hexagonal ordered Cs0.5Rb2Na0.5Bi [No. 187] by r2SCAN+rVV10 => volume 48.3 Å³ per atom
Ca2NiAs2 [C2/m] by r²SCAN => volume 21.5 Å³ per atom
monoclinic ordered Au2In0.5Ga0.5Bi [No. 10] by r²SCAN => volume 22.8 Å³ per atom
Pd9CuAl2 [P4/mmm] by r²SCAN => volume 14.4 Å³ per atom